Simulation summary

formula, symmetry, case, theory, remark, result
CClN, I4mm, -, HSE06+D3, -, calculated smallest direct gap 7.242 eV
Au₃Mg₄, I4/mmm, +2.4% biaxial strain in the (110) plane, DFT-PBEsol, -, "density of states within about 0.2 eV of the Fermi level 0.315 states/eV per atom; energy relative to the unstrained cell 9.774 meV/atom; mean in-plane stress, positive in tension 3.387 GPa"
GeC, P6₃/mmc, "-3.6% uniaxial strain along [0001], other dimensions held", r²SCAN+rVV10, -, calculated smallest direct gap 0.532 eV
Sc3SiS2, Immm, -0.5% biaxial strain in the (001) plane, DFT (r2SCAN), -, lattice constant a 3.721 Å; lattice constant b 5.274 Å; lattice constant c 11.35 Å; density 3.385 g/cm³; mean distance to the nearest neighbour 2.637 Å; shortest distance from S to its first shell of neighbours 2.637 Å
Co5Fe3, Cmmm, -, hybrid DFT (HSE06), -, density of states within about 0.2 eV of the Fermi level 0.197 states/eV per atom; spin polarisation near the Fermi level 21.68 %; largest spin moment on one atom 3.271 μB
V₇Ir, I4/mmm, -, DFT (r2SCAN), -, volume 13.2 Å³ per atom
GeBi2Te4, R3m, R3m order with 30% unlike pairs, hybrid DFT (HSE06), doubtful: it includes the strain energy of another functional's geometry, energy relative to the R-3m order with 40% unlike pairs 8.707 meV/atom
CaCu₆As₂, P4/mmm, +3.38% shear strain between [110] and [001], DFT (r2SCAN), -, density of states within about 0.2 eV of the Fermi level 0.296 states/eV per atom
Ca₇Bi₃O₂, I4/mmm, -, MS-PBEl, -, density of states within about 0.4 eV of the Fermi level 0.366 states/eV per atom
AgCu₂Al₄, R-3m, on the lattice of AgCu2Sn4, mBEEF, -, density of states within about 0.2 eV of the Fermi level 0.336 states/eV per atom
C₆H₁₅Cl₃CuN₂O, Pna2₁, at 1.5 GPa, optB88-vdW+U, -, largest spin moment on one atom 0.599 μB
ordered MoS₁.₇₅Te₀.₂₅, P3m1, -, GFN1-xTB (tight binding), doubtful: it relaxed to a cell whose proportions differ from the given one's by over 8%, calculated smallest direct gap 0.657 eV